First-principles data

According to r2SCAN on HSE06 geometries, interstitial Co in monoclinic HfO2 [P21/c] (charge +3, spin 1, about Ci symmetry, nucleus: Co with 4 O at 1.82 to 1.84 Å and 2 Hf at 2.59 Å, part of the defect and with the most spin) (remark: not checked against measurements) has a cobalt-59 electric quadrupole coupling constant eQV_zz/h of -66.2 MHz. At the r2SCAN on HSE06 geometries level, an interstitial Co atom in gallium mononitride (charge +2, spin 3/2, about C3v symmetry, nucleus: Co with 3 N at 2.04 Å and 6 Ga at 2.32 to 2.58 Å, part of the defect and with the most spin) (remark: not checked against measurements) shows a cobalt-59 electric quadrupole coupling constant eQV_zz/h of 94.6 MHz.